First-principles data

Crystal, Space group, Functional, Formation energy from the elements [eV/atom]
pyrochlore lutetium dititanate, "Fd-3m, #227", HSEsol, -3.55